DFT results

Task: estimate the HSE06 hybrid DFT result for SrLaRh2O6 (Pmn21).
Answer: sizes of the largest moments within atomic spheres (Rh) 0.54 μB

Task: estimate the r2SCAN meta-GGA result for a 4H-SiC channel with an amorphous Al0.7Sc0.3O1.5 dielectric (remark: a learned potential made the glass).
Answer: insulator density 3.174 g/cm³ and insulator's optical permittivity 3.107